First-principles data

NaLiTe(100) slab in P4/nmm, No. 129, d$_{slab}$ = 11.2 Å by DFT (PBEsol) => calculated minimum direct energy gap 1.847 eV
W4SnS10 in Cm, sheet, 2 layers by HISS => calculated minimum direct energy gap 0.220 eV
Hf$_2$Ta$_3$Ge$_4$ in P2$_1$/c, No. 14 by revTPSS => density of states within about 0.4 eV of the Fermi energy 0.368 states/eV per atom
Cs₂PdI₂Cl₄ in I4/mmm, tetragonal, (100)-oriented surface, thickness t = 8.0 Å by HISS => ionisation energy 7.44 eV